DFT results

formula, symmetry, case, method, remark, ΔEf [eV]
Hf3Co2Zn3, P31m, "neutral missing Co atom, 24-atom supercell, referenced to the pure elements", TM, doubtful: it includes the strain energy of another functional's geometry, 1.10
Mg4IrPtSi2, P-6m2, "neutral missing Pt atom, 32-atom supercell, referenced to the pure elements", rSCAN, doubtful: it includes the strain energy of another functional's geometry, 4.44
ScTiCu4Al2, P4/mmm, "neutral Cu-on-Al antisite defect (8-fold site), 32-atom supercell, referenced to the pure elements", DFT-HSE06, doubtful: it includes the strain energy of another functional's geometry, 1.05
Ba2Au, I4/mcm, "neutral Au vacancy, 24-atom cell, Ba-rich", DFT-r2SCAN, -, 0.17
Cd2Hg4STe5, P3m1, "neutral S-on-Te antisite defect (site 5 of 5), 36-atom supercell, referenced to the pure elements", TM, doubtful: it includes the strain energy of another functional's geometry, 0.11
Ti10VSb5, C2, "neutral missing Sb atom (next to 10 Ti), 32-atom supercell, referenced to the pure elements", DFT (LDA), doubtful: it includes the strain energy of another functional's geometry, 4.37
Na2MnSnO4, P2/m, "neutral missing O atom (next to 1 Mn, 3 Na and 2 Sn), 32-atom supercell, referenced to the pure elements", DFT-PBEsol, -, 4.01
Ca2AgZn5, P21/m, "neutral Ag interstitial, 32-atom supercell, referenced to the pure elements", TM, doubtful: it includes the strain energy of another functional's geometry, 0.21
mercuric oxide (HgO), C2/c, "neutral missing O atom, 36-atom cell, Hg-rich growth conditions", DFT (LDA), doubtful: it includes the strain energy of another functional's geometry, 0.53
ZrPtSi2, P21/m, "neutral missing Si atom (8-fold site), 32-atom supercell, referenced to the pure elements", PET-OMAD-S (machine-learned potential), -, 1.32
silver arsenate (Ag3AsO4), P-1, "neutral As interstitial, 32-atom supercell, referenced to the pure elements", r2SCAN+D3(BJ), -, 1.92
InAlPSb, P3m1, "neutral P-on-Sb antisite, 36-atom cell, from the pure elements", optB88-vdW, doubtful: it includes the strain energy of another functional's geometry, -0.98